Calculated properties

Crystal; Symmetry; Functional; Real part of the dielectric function at 633 nm; Imaginary part of the dielectric function at 633 nm
AgTe₂S₄; C2/m; r2SCAN+rVV10; 15; 15
PaSiB; P6̄m2; DFT-r2SCAN; 1.4; 16
palladium silver antimonide Pd₅AgSb; P4/mmm; DFT-r2SCAN; -6.2; 17
ScRuPdAl intermetallic; Pmmm; DFT-r2SCAN; 3.4; 21